amorphous Si3N4 with 4.3 NH2 and 4.3 NH per nm², carrying the product of RuCpEt(CO)2 → RuC9H10O2* (with new covalent bonds), reaction Ru(C5H5)Et(CO)2* + H2 → RuHEt(CO)2* + CpH, A = 1.16 nm², P = 10 Pa / transition-state theory on optB88-vdW//r2SCAN+rVV10 (remark: not checked against measurements; its edge-sharing tetrahedra may be unusually reactive; one patch of a glass that a learned potential made; the reference surface relaxed to a lower form; the slab has a lower form) / log10(r_net / s⁻¹) per site at 150 °C, competing reactions neglected -16.6 / log10(r_net / s⁻¹) per site at 250 °C, competing reactions neglected -12.8 / log10(r_net / s⁻¹) per site at 350 °C, competing reactions neglected -10.2 / log10(r_net / s⁻¹) per site at 450 °C, competing reactions neglected -8.3